compound & symmetry & case & method & remark & result \\
\hline
LuCu2Si2 & I4/mmm & (103) surface & RPBE & - & adsorption energy of atomic hydrogen at the GGA-RPBE level -0.112 eV \\
rhombohedral As$_2$Te$_2$Se & R$\bar{3}$m & (0001)-oriented surface & RPBE & - & adsorption energy of atomic hydrogen at the GGA-RPBE level 1.00 eV \\
hexagonal TiReSi & P$\bar{6}$2m & (11$\bar{2}$1)-oriented surface & RPBE & - & adsorption energy of atomic hydrogen at the GGA-RPBE level -1.011 eV \\
WIr2 & Pnma & (010) surface, slab: large & RPBE & - & adsorption energy of atomic hydrogen at the GGA-RPBE level -0.55 eV; DFT-RPBE OH adsorption energy -0.669 eV; H adsorption energy minus OH adsorption energy (RPBE) 0.12 eV \\
hcp titanium & - & (10$\bar{1}$1)-oriented surface & RPBE & - & adsorption energy of atomic hydrogen at the GGA-RPBE level -1.03 eV; DFT-RPBE OH adsorption energy -2.28 eV; H adsorption energy minus OH adsorption energy (RPBE) 1.26 eV \\
orthorhombic Gd$_3$GaO & Pnma & (100)-oriented surface & RPBE & - & adsorption energy of atomic hydrogen at the GGA-RPBE level -0.80 eV \\
trigonal Nd$_2$Hg$_7$ & P$\bar{3}$m1 & (0001)-oriented surface & RPBE & relaxed again to a volume 8% larger than its try's & adsorption energy of atomic hydrogen at the GGA-RPBE level 0.37 eV \\
orthorhombic Pr$_5$CoSb$_2$ & Pnma & (011)-oriented surface & RPBE & - & adsorption energy of atomic hydrogen at the GGA-RPBE level -0.82 eV; DFT-RPBE OH adsorption energy -2.05 eV; H adsorption energy minus OH adsorption energy (RPBE) 1.23 eV \\
V2Rh5Ge & Cmmm & (221) surface, slab: large & RPBE & - & adsorption energy of atomic hydrogen at the GGA-RPBE level -0.57 eV; adsorption energy of atomic nitrogen at the GGA-RPBE level -0.58 eV; ΔE_H* − ΔE_N* (RPBE) 0.015 eV \\
orthorhombic CeCuGe$_2$ & Cmcm & (131)-oriented surface & RPBE & - & adsorption energy of atomic hydrogen at the GGA-RPBE level 0.14 eV; adsorption energy of atomic sulfur at the GGA-RPBE level -1.44 eV; ΔE_H* − ΔE_S* (RPBE) 1.58 eV \\
tetragonal LaBiSe & P4/nmm & (111)-oriented surface & RPBE & - & adsorption energy of atomic hydrogen at the GGA-RPBE level 0.38 eV \\
CuAl2-type iron distannide & - & (110)-oriented surface & RPBE & - & adsorption energy of atomic hydrogen at the GGA-RPBE level -0.20 eV; DFT-RPBE OH adsorption energy -0.14 eV; H adsorption energy minus OH adsorption energy (RPBE) -0.05 eV \\